Simulation summary

Calculations on mercury zinc telluride (HgZn5Te6) in P-4m2 with GW (G0W0@r²SCAN) yield a calculated largest energy gap near the Fermi level of 1.820 eV and a calculated ε(lowest unoccupied) − ε(highest occupied) of 1.820 eV.
Calculations on a substitutional copper impurity at the zinc site in silver zinc indium telluride (AgZn2InTe4) in I-42m (1-in-8 replacement) with HSE06 hybrid DFT yield a calculated largest energy gap near the Fermi level of 1.385 eV and a calculated ε(lowest unoccupied) − ε(highest occupied) of 0.000 eV.
Calculations on a neutral vacancy on the nitrogen sublattice (next to 2 Ge and 2 Si) in SnGe2Si3N8 in Imm2 (28-site supercell) with DFT-LDA (remark: doubtful) yield a calculated largest energy gap near the Fermi level of 0.327 eV.
Calculations on a neutral vacancy on the sulfur sublattice in Mg4STe3 in Pmm2 (32-site supercell) with DD-r²SCANH yield a calculated largest energy gap near the Fermi level of 2.616 eV and a calculated ε(lowest unoccupied) − ε(highest occupied) of 2.616 eV.